First-principles data

DFT-r2SCAN gives a Zn atom (bonded to 4 O; 3.55 Å from the defect) at an O vacancy holding one H (charge +1; as H on metal; the missing O was bonded to 4 Zn; nearest metals Zn at 1.6 Å, Zn at 2.0 Å, Zn at 2.1 Å, Zn at 2.9 Å and Zn at 3.5 Å) in amorphous Ga-Zn-O with Ga:Zn = 1:5 (remark: not checked against measurements; a learned potential made the glass; without the cell's charged background, about 0.2 eV higher per unit of positive charge; with the core hole its sign may differ) an initial-state ΔBE(Zn 1s) vs. the Zn mean in the defect-free film of -0.23 eV and an initial-state Zn 1s core-level binding energy shift relative to the same atom in the defect-free structure of -0.02 eV. DFT-r2SCAN gives a Zn atom (bonded to 4 O; 3.32 Å from the defect) at an O vacancy (charge +2; the missing O was bonded to 1 In and 3 Zn; nearest metals Zn at 1.8 Å, In at 2.5 Å, Zn at 2.5 Å, Zn at 2.6 Å and In at 3.3 Å) in amorphous In-Zn-O with In:Zn = 1:2 (remark: not checked against measurements; a learned potential made the glass; includes a lasting rearrangement of the glass; without the cell's charged background, about 0.2 eV higher per unit of positive charge; with the core hole its sign may differ) an initial-state ΔBE(Zn 1s) vs. the Zn mean in the defect-free film of 0.08 eV and an initial-state Zn 1s core-level binding energy shift relative to the same atom in the defect-free structure of 0.01 eV.